trigonal Nb$_{2}$Se$_{4}$TaTe$_{2}$ [P3m1]; r2SCAN+rVV10; volume 24.9 Å³ per atom